{"compound": "MgO", "space_group": "Fm-3m", "system": "primary knock-on magnesium atom, bonded to 6 O, 184-atom cell at 0 K, kicked about 3° off [111], 52° from pointing at a bonded neighbour, on a line that passes 0.2 Å from the O atom 3.6 Å ahead, one trajectory after a recoil of 67.5 eV", "method": "HSE06 on r2SCAN geometries", "remark": "not checked against measurements", "trajectory's peak potential energy above that of the defect-free crystal [eV]": 45.54}
{"compound": "Al2O3", "system": "primary knock-on aluminum atom, corundum structure, bonded to 6 O, 190-atom cell at 0 K, kicked about 3° off [0001], 46° from pointing at a bonded neighbour, on a line that passes 0.1 Å from the Al atom 2.6 Å ahead, one trajectory after a recoil of 27.1 eV", "method": "r2SCAN molecular dynamics", "excess potential energy over the defect-free crystal at t = 3.23 fs [eV]": 2.41, "excess potential energy over the defect-free crystal at t = 4.86 fs [eV]": 5.60, "excess potential energy over the defect-free crystal at t = 7.41 fs [eV]": 11.96, "excess potential energy over the defect-free crystal at t = 11.43 fs [eV]": 17.12, "excess potential energy over the defect-free crystal at t = 16.98 fs [eV]": 11.91, "excess potential energy over the defect-free crystal at t = 23.99 fs [eV]": 9.66}
{"compound": "Ge", "space_group": "Fd-3m", "system": "recoiling Ge atom, bonded to 4 Ge, 144-atom cell at 0 K, kicked about 3° off [100], 52° from pointing at a bonded neighbour, on a line that passes 1.9 Å from the Ge atom 1.5 Å ahead, one trajectory after a recoil of 17.2 eV", "method": "r2SCAN molecular dynamics", "excess potential energy over the defect-free crystal at t = 59.53 fs [eV]": 8.94, "excess potential energy over the defect-free crystal at t = 89.51 fs [eV]": 11.04, "excess potential energy over the defect-free crystal at t = 133.52 fs [eV]": 12.70, "excess potential energy over the defect-free crystal at t = 201.02 fs [eV]": 13.62, "excess potential energy over the defect-free crystal at t = 297.63 fs [eV]": 11.22, "excess potential energy over the defect-free crystal at t = 446.23 fs [eV]": 10.01}
{"compound": "SiC", "space_group": "F-43m", "system": "primary knock-on carbon atom, bonded to 4 Si, 184-atom cell at 0 K, kicked along [0.75 0.4 1], 54° from pointing at a bonded neighbour, on a line that passes 1.0 Å from the C atom 2.9 Å ahead, one trajectory after a recoil of 27.1 eV", "method": "r2SCAN molecular dynamics", "excess potential energy over the defect-free crystal at t = 2.16 fs [eV]": 1.90, "excess potential energy over the defect-free crystal at t = 3.24 fs [eV]": 3.67, "excess potential energy over the defect-free crystal at t = 4.92 fs [eV]": 6.32, "excess potential energy over the defect-free crystal at t = 7.31 fs [eV]": 9.05, "excess potential energy over the defect-free crystal at t = 10.59 fs [eV]": 12.42, "excess potential energy over the defect-free crystal at t = 15.87 fs [eV]": 17.12}
{"compound": "ordered Si0.5Ge0.5", "space_group": "F-43m", "system": "primary knock-on germanium atom, bonded to 4 Si, 144-atom cell at 0 K, kicked about 3° off [-1-1-1], 3° from pointing at a bonded neighbour, on a line that passes 0.1 Å from the Si atom 2.4 Å ahead, one trajectory after a recoil of 11.9 eV", "method": "r2SCAN molecular dynamics", "excess potential energy over the defect-free crystal at t = 58.99 fs [eV]": 8.14, "excess potential energy over the defect-free crystal at t = 89.66 fs [eV]": 9.61, "excess potential energy over the defect-free crystal at t = 134.06 fs [eV]": 9.71, "excess potential energy over the defect-free crystal at t = 198.65 fs [eV]": 9.27, "excess potential energy over the defect-free crystal at t = 298.02 fs [eV]": 9.68, "excess potential energy over the defect-free crystal at t = 447.07 fs [eV]": 9.06}
{"compound": "GaAs", "space_group": "F-43m", "system": "primary knock-on arsenic atom, bonded to 4 Ga, 144-atom cell at 0 K, kicked about 3° off [110], 33° from pointing at a bonded neighbour, on a line that passes 0.2 Å from the As atom 4.0 Å ahead, one trajectory after a recoil of 27.1 eV", "method": "RPBE on r2SCAN geometries", "remark": "not checked against measurements", "trajectory's peak potential energy above that of the defect-free crystal [eV]": 18.18}
{"compound": "SiO2", "system": "primary knock-on oxygen atom, α-quartz structure, bonded to 2 Si, 180-atom cell at 0 K, kicked along [-0.78 1 -0.22 -0.16], 89° from pointing at a bonded neighbour, on a line that passes 0.8 Å from the O atom 3.5 Å ahead, one trajectory after a recoil of 13.1 eV", "method": "r2SCAN molecular dynamics", "excess potential energy over the defect-free crystal at t = 2.68 fs [eV]": 0.55, "excess potential energy over the defect-free crystal at t = 4.48 fs [eV]": 1.47, "excess potential energy over the defect-free crystal at t = 6.29 fs [eV]": 2.72, "excess potential energy over the defect-free crystal at t = 8.17 fs [eV]": 4.13, "excess potential energy over the defect-free crystal at t = 12.3 fs [eV]": 6.95, "excess potential energy over the defect-free crystal at t = 18.78 fs [eV]": 9.78}
{"compound": "Si", "space_group": "Fd-3m", "system": "primary knock-on silicon atom, bonded to 4 Si, 144-atom cell at 0 K, kicked along [0.77 -1 0.16], 43° from pointing at a bonded neighbour, on a line that passes 0.7 Å from the Si atom 3.8 Å ahead, one trajectory after a recoil of 14.3 eV", "method": "RPBE on r2SCAN geometries", "remark": "not checked against measurements", "trajectory's peak potential energy above that of the defect-free crystal [eV]": 10.86}
{"compound": "Si3N4", "system": "primary knock-on silicon atom, β-Si3N4 structure, bonded to 4 N, 182-atom cell at 0 K, kicked about 3° off the line of one of its bonds, away from that neighbour, 68° from pointing at a bonded neighbour, 87° from the c axis, on a line that passes 1.4 Å from the N atom 4.8 Å ahead, one trajectory after a recoil of 39.1 eV", "method": "RPBE on r2SCAN geometries", "remark": "not checked against measurements", "trajectory's peak potential energy above that of the defect-free crystal [eV]": 30.21}
{"compound": "HfO2", "system": "primary knock-on hafnium atom, monoclinic baddeleyite structure, axes a < b < c, β = 99°, bonded to 7 O, 192-atom cell at 0 K, kicked about 3° off [100], 33° from pointing at a bonded neighbour, on a line that passes 1.1 Å from the O atom 1.7 Å ahead, one trajectory after a recoil of 14.3 eV", "method": "r2SCAN molecular dynamics", "remark": "may be off, as a trajectory didn't conserve energy well", "excess potential energy over the defect-free crystal at t = 8.04 fs [eV]": 1.21, "excess potential energy over the defect-free crystal at t = 14.18 fs [eV]": 2.88, "excess potential energy over the defect-free crystal at t = 21.07 fs [eV]": 4.92, "excess potential energy over the defect-free crystal at t = 28.29 fs [eV]": 6.64, "excess potential energy over the defect-free crystal at t = 43.29 fs [eV]": 7.52, "excess potential energy over the defect-free crystal at t = 62.04 fs [eV]": 8.79}
{"compound": "AlN", "space_group": "P63mc", "system": "primary knock-on nitrogen atom, wurtzite structure, bonded to 4 Al, 192-atom cell at 0 K, kicked along [0.11 0.08 -0.19 -1], 10° from pointing at a bonded neighbour, on a line that passes 0.3 Å from the Al atom 1.9 Å ahead, one trajectory after a recoil of 51.4 eV", "method": "r2SCAN molecular dynamics", "excess potential energy over the defect-free crystal at t = 2.54 fs [eV]": 10.68, "excess potential energy over the defect-free crystal at t = 3.41 fs [eV]": 22.75, "excess potential energy over the defect-free crystal at t = 5.44 fs [eV]": 27.73, "excess potential energy over the defect-free crystal at t = 8.32 fs [eV]": 7.61, "excess potential energy over the defect-free crystal at t = 12.07 fs [eV]": 12.06, "excess potential energy over the defect-free crystal at t = 17.76 fs [eV]": 28.22}
{"compound": "C", "space_group": "Fd-3m", "system": "primary knock-on carbon atom, bonded to 4 C, 184-atom cell at 0 K, kicked along [0.69 1 -0.38], 54° from pointing at a bonded neighbour, on a line that passes 0.8 Å from the C atom 4.3 Å ahead, one trajectory after a recoil of 46.9 eV", "method": "r2SCAN molecular dynamics", "excess potential energy over the defect-free crystal at t = 24.5 fs [eV]": 37.88, "excess potential energy over the defect-free crystal at t = 37.18 fs [eV]": 35.88, "excess potential energy over the defect-free crystal at t = 54.44 fs [eV]": 32.34, "excess potential energy over the defect-free crystal at t = 81.93 fs [eV]": 31.47, "excess potential energy over the defect-free crystal at t = 122.04 fs [eV]": 30.02, "excess potential energy over the defect-free crystal at t = 181.55 fs [eV]": 26.09}